First-principles data

GGA-PBEsol gives ilmenite-type ZnSiO3 an E − E(Imm2) of -78.96 meV per atom.
LDA (VWN) gives zinc-blende SiGe [F-43m] (remark: doubtful: it includes the strain energy of another functional's geometry) an E − E(Imm2) of -1.28 meV per atom.
PET-MAD-S 1.6 (machine-learned potential) predicts that 2H-SiC (started as wurtzite) has an E − E(Imm2) of -666.8 meV per atom.